Calculated properties

marcasite-type OsTe₂(010) slab, 12.8-Å-thick slab by r²SCAN+rVV10 (remark: doubtful: the gap is so narrow that the bands may be crossed or inverted) -> calculated electronic band gap 0.03 eV
Ni₃Co₂Pt [Pm] by PBEsol -> calculated electronic band gap 0.00 eV